Simulation summary

GGA-PBEsol gives a two-dimensional structure of ScAgP₂Se₆ an electron affinity (EA) of 4.05 eV. GGA-PBEsol predicts that a Tl₂MnSiSe₄(100) slab in I-42m, tetragonal (11.9 Å film) (remark: not the ground state) has an electron affinity (EA) of 5.04 eV. r²SCAN gives the (110) surface of NaBaHgBi in F-43m (14.1 Å film) an electron affinity (EA) of 2.76 eV. HSE12 gives the (010) surface of gamma-CsPbI3 in Pnma (9.5 Å film) an electron affinity (EA) of 2.55 eV.